orthorhombic Nb$_{4}$SiCN$_{2}$ [Pmm2, orthorhombic] by rev-vdW-DF2 (remark: doubtful: it includes the strain energy of another functional's geometry) => ΔE$_{f}$ -0.6 eV per atom